Calculated properties

- B2Ca3Ni7 (R-3m): HSE06 + spin-orbit coupling intrinsic charge-carrier density (ni, 300 K) 7e+20 per cm³, intrinsic charge-carrier density (ni, 600 K) 8e+20 per cm³, intrinsic charge-carrier density (ni, 900 K) 9.5e+20 per cm³
- Ruddlesden-Popper Ba2S4Zr: r2SCAN + spin-orbit coupling (remark: The undoped crystal's own electrons and holes change the coefficient by 10 μV/K or more up to 10¹⁹ per cm³ at 900 K, and the second set's often at heavier doping and lower temperature too. Those values, of which some even have their sign reversed, hang on the gap, and on giving electrons and holes the same relaxation time. r2SCAN usually makes a gap too narrow. HSE06 gives these bands a gap of 1.35 eV) intrinsic charge-carrier density (ni, 600 K) 2.1e+16 per cm³, intrinsic charge-carrier density (ni, 900 K) 7.5e+17 per cm³
- AsS3Si (C2/m): r2SCAN + spin-orbit coupling intrinsic charge-carrier density (ni, 900 K) 2.6e+15 per cm³
- As7Ga8Sb (F-43m): r2SCAN + spin-orbit coupling (remark: The undoped crystal's own electrons and holes change the coefficient by 10 μV/K or more up to 10¹⁸ per cm³ at 600 K and up to 10¹⁹ at 900 K, and the second set's often at heavier doping and lower temperature too. Those values, of which some even have their sign reversed, hang on the gap, and on giving electrons and holes the same relaxation time. r2SCAN usually makes a gap too narrow. HSE06 gives these bands a gap of 0.83 eV) intrinsic charge-carrier density (ni, 300 K) 5e+14 per cm³, intrinsic charge-carrier density (ni, 600 K) 9.2e+16 per cm³, intrinsic charge-carrier density (ni, 900 K) 7.5e+17 per cm³
- AlCu2InTe4 (I-4): r2SCAN + spin-orbit coupling (remark: The undoped crystal's own electrons and holes change the coefficient by 10 μV/K or more up to 10¹⁸ per cm³ at 900 K, and the second set's often at heavier doping and lower temperature too. Those values hang on the gap, and on giving electrons and holes the same relaxation time. r2SCAN usually makes a gap too narrow. HSE06 gives these bands a gap of 1.34 eV) intrinsic charge-carrier density (ni, 600 K) 9.5e+15 per cm³, intrinsic charge-carrier density (ni, 900 K) 3.5e+17 per cm³
- Cu2MoTe4 (I-42m): r2SCAN + spin-orbit coupling (remark: The undoped crystal's own electrons and holes change the coefficient by 10 μV/K or more up to 10¹⁹ per cm³ at 600 K and up to 10²⁰ at 900 K, and the second set's often at heavier doping and lower temperature too. Those values hang on the gap, and on giving electrons and holes the same relaxation time. r2SCAN usually makes a gap too narrow. HSE06 gives these bands a gap of 0.71 eV) intrinsic charge-carrier density (ni, 300 K) 9.4e+15 per cm³, intrinsic charge-carrier density (ni, 600 K) 2.2e+18 per cm³, intrinsic charge-carrier density (ni, 900 K) 2e+19 per cm³
- MgSb4Se7 (C2/m): HSE06 + spin-orbit coupling intrinsic charge-carrier density (ni, 300 K) 4.3e+13 per cm³, intrinsic charge-carrier density (ni, 600 K) 6.9e+16 per cm³, intrinsic charge-carrier density (ni, 900 K) 1.2e+18 per cm³
- K2AgAs (Cmcm): r2SCAN + spin-orbit coupling intrinsic charge-carrier density (ni, 900 K) 2e+16 per cm³
- half-Heusler GaPtTa: r2SCAN + spin-orbit coupling (remark: The undoped crystal's own electrons and holes change the coefficient by 10 μV/K or more up to 10¹⁸ per cm³ at 900 K, and the second set's often at heavier doping and lower temperature too. Those values hang on the gap, and on giving electrons and holes the same relaxation time. HSE06 gives these bands a gap of 1.49 eV) intrinsic charge-carrier density (ni, 600 K) 2.3e+15 per cm³, intrinsic charge-carrier density (ni, 900 K) 1.8e+17 per cm³
- beta-CuGaO2: HSE06 + spin-orbit coupling intrinsic charge-carrier density (ni, 900 K) 3.2e+16 per cm³
- AsSeTe (C2/m): r2SCAN + spin-orbit coupling (remark: The undoped crystal's own electrons and holes change the coefficient by 10 μV/K or more up to 10¹⁹ per cm³ at 600 K and up to 10¹⁹ at 900 K, and the second set's often at heavier doping and lower temperature too. Those values hang on the gap, and on giving electrons and holes the same relaxation time. r2SCAN usually makes a gap too narrow. HSE06 gives these bands a gap of 0.43 eV) intrinsic charge-carrier density (ni, 300 K) 7.9e+16 per cm³, intrinsic charge-carrier density (ni, 600 K) 2.6e+18 per cm³, intrinsic charge-carrier density (ni, 900 K) 1.5e+19 per cm³
- Hf2Se6Zr (C2/m): r2SCAN + spin-orbit coupling (remark: The undoped crystal's own electrons and holes change the coefficient by 10 μV/K or more up to 10¹⁸ per cm³ at 600 K and up to 10¹⁹ at 900 K, and the second set's often at heavier doping and lower temperature too. Those values hang on the gap, and on giving electrons and holes the same relaxation time. r2SCAN usually makes a gap too narrow. HSE06 gives these bands a gap of 0.77 eV) intrinsic charge-carrier density (ni, 300 K) 2.1e+15 per cm³, intrinsic charge-carrier density (ni, 600 K) 6.8e+17 per cm³, intrinsic charge-carrier density (ni, 900 K) 6.7e+18 per cm³